Calculated properties

## nitrided SiO2 on Si(001), Si atom (bonded to 3 Si at 2.30 to 2.41 Å; 0.0 Å from the defect's centre; 1.0 Å into the Si from the interface) at a Si dangling bond (backed by three Si, a centre of the Pb family) (charge -1; 1.0 Å into the Si from the interface) in a stack
r²SCAN ΔSCF on HSE06 geometries results
remark: atoms' shifts narrowly missed their lab check; one small model of the interface; the frozen core made Si's shifts 12% too large in test molecules
ΔBE (Si 2p, same atom, with defect minus without): -1.55 eV